Simulation summary

According to r²SCAN, the LaRh₃/GaAs (001) interface has an interface energy E_int of -0.51 J m⁻².